Simulation summary

Compound & Case & Functional & Remark & Result \\
\hline
bare W(110) slab & reaction Ru(cymene)(chd) → RuC16H20* + H* + H* (in which further bonds part too; Ru(cymene)(chd) = (1,3-cyclohexadiene)(p-cymene)ruthenium), cell footprint 1.13 nm², gas pressure set to 10 Pa & transition-state theory on rev-vdW-DF2//r2SCAN+rVV10 & this method missed its lab check on sticking probabilities; from a constrained structure, not a true saddle; other bonds change too; with estimated vibrations & decadic logarithm of the reverse reaction rate constant, k in s⁻¹, at 250 °C -18.1 \\
wurtzite-type CoO(0001) surface with a bridging OH coverage of 5.7 nm⁻² (model of the native oxide of Co) & reaction [C2H3O2]* + MoCl5 → Cl* + [C2H3O2]MoCl4* at a full inhibitor layer of acetic acid (bound by AcOH + OH* → C2H3O2* + H2O; 5.7 per nm²), cell footprint 1.40 nm², gas pressure set to 10 Pa & transition-state theory on r2SCAN+rVV10 & not checked against measurements; from a constrained structure, not a true saddle; its electronic state is in doubt; other bonds change too; with estimated vibrations & decadic logarithm of the reverse reaction rate constant, k in s⁻¹, at 400 °C 9.6 \\
bare TiN(100) surface & reaction MoF6 → MoF5* + F* at a full inhibitor layer of acetylacetone (enol) (bound by Hacac → C5H7O2* + ½ H2; 3.4 per nm²), cell footprint 1.78 nm², gas pressure set to 10 Pa & transition-state theory on optB88-vdW//r2SCAN+rVV10 & not checked against measurements; a product has no bond to the surface, and might desorb; each molecule is taken to wait as the bound ion; from a constrained structure, not a true saddle; its electronic state is in doubt; the top may be a constrained point on the way into the layer; with estimated vibrations & decadic logarithm of the reverse reaction rate constant, k in s⁻¹, at 400 °C -1.4 \\
amorphous Al2O3 with 7.2 OH per nm² & reaction [C2H5O]* + Hf(NMe2)4 → NMe2* + [C2H5O]Hf(NMe2)3 (Hf(NMe2)4 = tetrakis(dimethylamido)hafnium) at a full inhibitor layer of ethanol (bound by EtOH + OH* → C2H5O* + H2O; 5.4 per nm²), 1.11 nm² cell, gas at 10 Pa & transition-state theory on ωB97M-V//r2SCAN+rVV10 & not checked against measurements; from a constrained structure, not a true saddle; in the adsorbed product the ligand only bridges to the surface; one patch of a glass that a learned potential made; the products lie above the transition state; the slab has a lower form; with estimated vibrations & decadic logarithm of the reverse reaction rate constant, k in s⁻¹, at 250 °C 8.7 \\
amorphous HfO2 with 6.7 OH per nm² & reaction [C5H7O2]* + Hf(MeCp)2Me(OMe) → Me* + [C5H7O2]Hf(MeCp)2(OMe)* (Hf(MeCp)2Me(OMe) = methoxo(methyl)bis(methylcyclopentadienyl)hafnium) at a full inhibitor layer of acetylacetone (enol) (bound by Hacac + OH* → C5H7O2* + H2O; 3.3 per nm²), 1.19 nm² cell, gas at 10 Pa & transition-state theory on optB88-vdW//r2SCAN+rVV10 & not checked against measurements; a product has no bond to the surface, and might desorb; an unconfirmed saddle; one patch of a glass that a learned potential made; with estimated vibrations & decadic logarithm of the reverse reaction rate constant, k in s⁻¹, at 250 °C 0.0 \\
bare Ru(0001) slab & reaction TiI4 → TiI3* + I*, cell footprint 1.01 nm², gas pressure set to 10 Pa & transition-state theory on optB88-vdW//r2SCAN+rVV10 & r2SCAN+rVV10 missed its lab check on sticking probabilities; a lower path may exist; other bonds change too & decadic logarithm of the reverse reaction rate constant, k in s⁻¹, at 250 °C 10.0 \\
bare Mo(110) & reaction MoCl5 → MoCl4* + Cl* at a full inhibitor layer of pinacolborane (bound by HBpin → BC6H12O2* + ½ H2; 2.6 per nm²), 1.54 nm² cell, gas at 10 Pa & transition-state theory on optB88-vdW//r2SCAN+rVV10 & not checked against measurements; a product has no bond to the surface, and might desorb; an unconfirmed saddle; each molecule is taken to wait as the bound ion; with estimated vibrations & decadic logarithm of the reverse reaction rate constant, k in s⁻¹, at 400 °C 0.6 \\
bare C54-TiSi2(001) & reaction Hf(NMe2)4 → C8H23HfN4* + H* (by C-H scission; Hf(NMe2)4 = tetrakis(dimethylamido)hafnium) at a full inhibitor layer of butanethiol (bound by BuSH → C4H9S* + H*; 5.1 per nm²), 1.57 nm² cell, gas at 10 Pa & transition-state theory on optB88-vdW//r2SCAN+rVV10 & not checked against measurements; a higher saddle may lie on the way; a product has no bond to the surface, and might desorb; an unconfirmed saddle; the slab has a lower form; with estimated vibrations & decadic logarithm of the reverse reaction rate constant, k in s⁻¹, at 250 °C -1.4 \\
bare Cu(111) slab & reaction [C5H7O2]* + Hf(NMe2)4 → NMe2* + [C5H7O2]Hf(NMe2)3* (Hf(NMe2)4 = tetrakis(dimethylamido)hafnium) at a full inhibitor layer of acetylacetone (enol) (bound by Hacac → C5H7O2* + ½ H2; 2.7 per nm²), less one molecule per cell,, cell footprint 1.48 nm², gas pressure set to 10 Pa & transition-state theory on rev-vdW-DF2//r2SCAN+rVV10 & not checked against measurements; a product has no bond to the surface, and might desorb; from a constrained structure, not a true saddle; with estimated vibrations & decadic logarithm of the reverse reaction rate constant, k in s⁻¹, at 250 °C 6.6 \\
amorphous Ta$_2$O$_5$ with 4.7 OH per 100 Å² of surface & reaction pyridine → C5H5N(H)* (in which the surface's O-H bond parts, with what it took from the surface in brackets), cell footprint 1.27 nm², gas pressure set to 10 Pa & transition-state theory on r2SCAN+rVV10 & this method missed its lab check on sticking probabilities; from a constrained structure, not a true saddle; one patch of a glass that a learned potential made; the product isn't quite the equation's; the slab has a lower form; with estimated vibrations & decadic logarithm of the reverse reaction rate constant, k in s⁻¹, at 250 °C 12.4 \\
amorphous Si3N4 with 4.3 NH2 and 4.3 NH per nm² & reaction N-H* + Ru(EtCp)(dmpd) → N-Ru(EtCp)* + Hdmpd (Ru(EtCp)(dmpd) = (2,4-dimethylpentadienyl)(ethylcyclopentadienyl)ruthenium) at a full inhibitor layer of butanal (bound by butanal → C4H8O*; 0.9 per nm²), 1.16 nm² cell, gas at 10 Pa & transition-state theory on r2SCAN+rVV10 & not checked against measurements; from a constrained structure, not a true saddle; its edge-sharing tetrahedra may be unusually reactive; one patch of a glass that a learned potential made; the slab has a lower form; with estimated vibrations & decadic logarithm of the reverse reaction rate constant, k in s⁻¹, at 250 °C 7.2; log10 of the reaction probability at 250 °C -10.4 \\
amorphous SiO$_2$ with 4.1 OH per 100 Å² of surface & reaction [C2H2N3]* + HfCp(NMe2)3 → NMe2* + [C2H2N3]Hf(C5H5)(NMe2)2 (HfCp(NMe2)3 = (cyclopentadienyl)tris(dimethylamido)hafnium) at a full inhibitor layer of 1,2,4-triazole (bound by triazole + OH* → C2H2N3* + H2O; 3.4 per nm²), cell footprint 1.45 nm², gas pressure set to 10 Pa & transition-state theory on r2SCAN+rVV10 & not checked against measurements; a higher saddle may lie on the way; an unconfirmed saddle; one patch of a glass that a learned potential made; the by-product is still bonded; the slab has a lower form; with estimated vibrations & decadic logarithm of the reverse reaction rate constant, k in s⁻¹, at 250 °C 7.6 \\